When PbZnSe₂ in R3m is calculated with HSE06@PBE, the calculated Eg^dir is 1.912 eV.
In experiments on SiC (3C, F-43m), the smallest direct gap is 6.0 eV (298 K). When 6H-SiC is calculated with r2SCAN+D3(BJ), the calculated Eg^dir is 3.579 eV.
We ran PBEsol on ordered Sn₀.₃₇₅Si₀.₆₂₅ in Cmm2 and found that its longest Si bond length in the first coordination shell is 2.588 angstrom.
When Si₁₁C in Pm is calculated with Tersoff (force field), the atomic volume is 18.0 Å³ per atom.
We ran HSE06@PBE on Ga₂Al₂AsP₃ in Fmm2 and found that its calculated Eg^dir is 2.298 eV.
We ran PW91 on a freestanding sheet of IrRuCl₆ and found that its average DOS within approximately ±0.2 eV of the Fermi level is 0.863 states/eV per atom, its spin polarisation of the electronic states near the Fermi level is -93.14 % and its maximum site-projected spin moment is 0.682 Bohr magnetons.
When Sr2TiSnO6 in P4/mmm (at 7.5 GPa) is calculated with PBEsol, the lattice parameter a is 5.548 angstrom, the lattice parameter c is 3.939 angstrom, the ρ_calc is 5.995 g/cm3, the nearest-neighbor distance averaged over all atoms is 2.102 angstrom, the shortest O–neighbor distance in the first coordination shell is 1.912 angstrom and the longest O bond length in the first coordination shell is 2.012 angstrom.
We ran PBE on LiIn₃Ga₃Bi in P4mm and found that its average DOS within approximately ±0.2 eV of the Fermi level is 0.416 states/eV per atom.
When SnGeSi6 in R3m (+2.4% biaxial strain in the (0001) plane) is calculated with GFN1-xTB (tight binding), the lowest optical phonon frequency at Γ (imaginary shown as negative) is 68.96 cm^-1.
When LaSbSc₂O₆ in R32 (at 12 GPa) is calculated with PET-MAD-S 1.6 (machine-learned potential), the atomic volume is 12.2 Å³ per atom.
We ran MACE-MPA-0 (machine-learned potential) on PbMnTi2O6 in P4/mmm and found that its atomic volume is 12.2 Å³ per atom.
When SrVAs2 in I4/mmm is calculated with PET-OMat-S (machine-learned potential), the G_VRH is 35.50 GPa, the Young's modulus (Voigt–Reuss–Hill average) is 89.98 GPa, the single-crystal elastic constant C11 is 109.6 GPa, the single-crystal elastic constant C12 is 44.94 GPa, the single-crystal elastic constant C13 is 42.39 GPa and the single-crystal elastic constant C33 is 102.1 GPa.
When CsCl-type AlCo is calculated with PBE, the Fermi velocity averaged over the Fermi surface is 3.042 10⁵ m/s.
When In₃As₂Sb in P3m1 (-1.5% uniaxial strain along [11-20]) is calculated with PET-OMat-S (machine-learned potential), the strain energy is 1.313 meV atom⁻¹ and the σ (uniaxial, tension positive) is -0.856 GPa.
We ran r2SCAN on Hf2CoCu in P4/mmm (on the lattice of Ti2CoCu) and found that its net magnetic moment μ is 0.13 Bohr magnetons per atom.
We ran PBEsol on Cu₄Al₃ in C2/m (-2% biaxial strain in the (001) plane) and found that its average DOS within approximately ±0.2 eV of the Fermi level is 0.253 states/eV per atom, its strain energy is 6.192 meV atom⁻¹ and its mean in-plane normal stress in the tension-positive convention is -4.222 GPa.